First-principles data

Formula & System & Functional & Remark & σ$_{peak}$ (O K-edge absorption, 1st of 3 peaks) [Mb] & O K-edge absorption cross section at the 2nd of 3 peaks [Mb] & O K-edge XANES peak cross-section (peak 3 of 3) [Mb] \\
\hline
amorphous InGaZnO$_4$ cooled from the melt at 270 K/ps & O atom (of a hydroxyl; neighbours Zn at 2.08 Å (which has 5 O), Zn at 2.11 Å (4 O), In at 2.19 Å (5 O); H at 0.975 Å; 0.98 Å from the defect) at interstitial H (charge +1; as a hydroxyl; nearest metals Zn at 2.5 Å, Zn at 2.5 Å, In at 2.7 Å, Ga at 3.0 Å and Ga at 3.0 Å), convolved with a 1 eV broadening function, energies calibrated on the observed peak of ZnO & LAK with a full core hole on r2SCAN geometries & not checked against measurements; a learned potential made the glass & 1.46 & 1.02 & 0.65 \\